Calculated properties

[Stillinger-Weber (force field)] Cd5ZnSe4Te2 in Cm, monoclinic: volume = 28.8 Å³/atom
[SevenNet-l3i5 (machine-learned potential)] Pt2Ag3 in Immm, orthorhombic: volume = 17.0 Å³/atom
[r2SCAN+SOC] TaZrMo2P4 in Pmm2, on the lattice of TaNbMo2P4: density of states within about 0.2 eV of the Fermi level = 0.321 states/eV per atom
[PET-OMAD-S (machine-learned potential)] InGeSb in R-3m, rhombohedral: shear modulus (Hill average) = 17.89 GPa, Young's modulus (Hill average) = 47.05 GPa, elastic constant C11 = 62.87 GPa, elastic constant C12 = 32.05 GPa, elastic constant C13 = 27.23 GPa, elastic constant C33 = 84.65 GPa
[PBEsol] Sn4STe3 in C2/m: volume = 29.0 Å³/atom
[PET-OMat-S (machine-learned potential)] SrAs2 in P2_1/m, monoclinic (remark: without LO-TO splitting): top optical phonon = 222 cm-1
[PET-OMat-S (machine-learned potential)] Ga4NAs3 in Pmm2, orthorhombic: volume = 20.2 Å³/atom
[PBEsol] Fe2BiSbO8 in Immm, orthorhombic, uniaxially strained by +1.6% along [100]: largest spin moment on one atom = 1.804 μB, energy relative to the unstrained cell = 2.074 meV/atom, uniaxial stress, positive in tension = 3.766 GPa